Simulation summary

ThCr2Si2-type BaPd₂As₂ (1 0 0) surface, 8.9 Å film by PBE → density of states within about 0.2 eV of the Fermi level 0.413 states/eV per atom
GaSb, (100) film, about 11 Å thick, with P for the outermost Sb by r2SCAN → density of states within about 0.2 eV of the Fermi level 0.423 states/eV per atom